{"formula": "F interstitial defect in a low-density amorphous InGaZnO4 network (5.53 g cm⁻³)", "case": "charge -1, as a fluoride ion, with F bonded to Zn at 1.95 Å, Zn at 2.08 Å", "xc": "r2SCAN", "remark": "a learned potential made the glass", "maximum harmonic wavenumber ν̃_max of the defect atoms, host held fixed [cm^-1]": 394, "net atomic charge of that F from Bader analysis [e]": -0.80}